Computed values

At the DFT-r2SCAN level, Ag2Cu3Al2 [C2/m] shows a minimum interatomic distance of 2.454 Å.